Formula	System	Functional	Remark	¹⁷O quadrupolar coupling constant C_Q [MHz]
amorphous GaZnO_x (Ga/Zn = 1/5)	O atom (bonded to 4 Zn; 3.52 Å from the defect) at interstitial H (charge +1; as a hydroxyl; nearest metals Zn at 2.4 Å, Zn at 2.5 Å, Zn at 2.6 Å, Zn at 2.8 Å and Zn at 2.8 Å)	LAK on r2SCAN geometries	such values missed their lab check; a learned potential made the glass	-0.50
amorphous In-Ga oxide (In:Ga = 1:5)	O atom (bonded to 1 In and 2 Ga; 2.75 Å from the defect) at interstitial H (charge +1; as a hydroxyl; nearest metals Ga at 2.2 Å, Ga at 2.5 Å, In at 2.6 Å, Ga at 2.8 Å and Ga at 3.0 Å)	HSE06 on r2SCAN geometries	such values missed their lab check; a learned potential made the glass	-1.60
amorphous mixed oxide of indium, gallium and zinc in the atomic proportions 1:3:6	O atom (bonded to 1 Ga and 3 Zn; to 1 Ga and 2 Zn without the defect; 3.98 Å from the defect) at interstitial H (charge +1; as a hydroxyl; nearest metals Zn at 2.3 Å, Zn at 2.4 Å, Zn at 2.5 Å, Zn at 2.6 Å and In at 2.8 Å)	HSE06 on r2SCAN geometries	such values missed their lab check; a learned potential made the glass; includes a lasting rearrangement of the glass; the sign means little, as η is near 1	1.90
amorphous InGaZnO4 of low density (5.53 g/cm³)	O atom (bonded to 1 Ga and 2 Zn; to 1 Ga and 3 Zn without the defect; 2.89 Å from the defect) at interstitial H (charge +1; as a hydroxyl; nearest metals Ga at 2.3 Å, Zn at 2.3 Å, Zn at 2.7 Å, Ga at 2.8 Å and In at 3.0 Å)	LAK on r2SCAN geometries	such values missed their lab check; a learned potential made the glass	4.08
amorphous mixed oxide of indium, gallium and zinc in the atomic proportions 3:2:1	O atom (bonded to 1 In and 2 Ga; 3.82 Å from the defect) at an O vacancy (charge 0; the missing O was bonded to 1 In and 2 Ga; nearest metals In at 1.7 Å, Ga at 1.8 Å, Ga at 2.6 Å, Ga at 3.1 Å and In at 3.8 Å)	LAK on r2SCAN geometries	such values missed their lab check; a learned potential made the glass	5.64
amorphous GaZnO_x (Ga/Zn = 2/1)	O atom (bonded to 3 Ga; 3.39 Å from the defect) at an O vacancy holding one H (charge +1; as H on metal; the missing O was bonded to 3 Ga; nearest metals Ga at 1.8 Å, Ga at 1.9 Å, Ga at 2.9 Å, Ga at 3.5 Å and Zn at 3.5 Å)	HSE06 on r2SCAN geometries	such values missed their lab check; a learned potential made the glass	3.25
amorphous mixed oxide of indium, gallium and zinc in the atomic proportions 3:1:1	O atom (bonded to 1 In, 1 Ga and 1 Zn at 1.92 to 2.06 Å), quenched, defect-free, sample ID 7	LAK on r2SCAN geometries	such values missed their lab check; a learned potential made the glass	4.01
amorphous GaZnO_x (Ga/Zn = 1/1)	O atom (bonded to 3 Ga; 3.84 Å from the defect) at interstitial H (charge -1; as H on metal; nearest metals Zn at 1.7 Å, Ga at 1.8 Å, Zn at 3.1 Å, Zn at 3.2 Å and Ga at 3.2 Å)	HSE06 on r2SCAN geometries	such values missed their lab check; a learned potential made the glass; usually not the lowest form at this charge	5.36
amorphous mixed oxide of indium, gallium and zinc in the atomic proportions 1:4:1	O atom (bonded to 1 In and 3 Zn; 3.38 Å from the defect) at interstitial H (charge -1; as a hydroxyl; nearest metals Ga at 2.5 Å, Zn at 2.5 Å, Ga at 2.5 Å, Ga at 2.5 Å and Ga at 2.7 Å)	LAK on r2SCAN geometries	such values missed their lab check; a learned potential made the glass; metals trap two of the electrons, and in HSE06 such forms are almost never as stable as charge +1; includes a lasting rearrangement of the glass	1.92
amorphous In-Ga-Zn oxide (In:Ga:Zn = 10:1:1)	O atom (bonded to 3 In at 2.08 to 2.13 Å), defect-free, quenched sample 5	r2SCAN with semicore states	such values missed their lab check; a learned potential made the glass	4.29
amorphous In-Zn oxide (In:Zn = 1:5)	O atom (bonded to 1 In and 3 Zn; 2.88 Å from the defect) at an O vacancy holding one H (charge -1; as H on metal; the missing O was bonded to 2 In and 2 Zn; nearest metals Zn at 1.8 Å, In at 2.3 Å, In at 2.4 Å, Zn at 2.7 Å and Zn at 3.6 Å)	HSE06 on r2SCAN geometries	such values missed their lab check; a learned potential made the glass; it may ionize in a larger cell; metals trap two of the electrons, and in HSE06 such forms are almost never as stable as charge +1	1.92
amorphous InZnO_x (In/Zn = 5/1)	O atom (bonded to 1 In and 3 Zn; 3.92 Å from the defect) at interstitial H (charge -1; as a hydroxyl; nearest metals Zn at 2.5 Å, Zn at 2.7 Å, In at 2.8 Å, In at 2.8 Å and In at 2.9 Å)	LAK on r2SCAN geometries	such values missed their lab check; a learned potential made the glass; it may ionize in a larger cell; metals trap two of the electrons, and in HSE06 such forms are almost never as stable as charge +1	2.65